Task: estimate the r²SCAN result for W diffusion along the Σ17 (530)[001] symmetric tilt grain boundary in bcc Mo (remark: this method missed its lab check).
Answer: segregation energy from its most stable site in bulk Mo (negative if bound) 0.01 eV